Simulation summary

- orthorhombic Pmc2₁ MgZnO2 with Sn at 1.3×10²¹ cm⁻³ on 6.25% of Zn sites, periodically doped ordered alloy, neutral impurities, r2SCAN cell parameters from before doping, excluding SOC: TASK on r2SCAN geometries (remark: not checked against measurements) calculated centroid of the Sn s-derived gap state above the VBM 1.77 eV, calculated lowest energy of the Sn-derived s level in the gap, relative to the valence band maximum 1.65 eV, calculated energy of the top of the Sn s gap level above E_v 1.81 eV, Sn s gap-state filling 100 %, Sn-atom weight of the Sn s gap level 27 %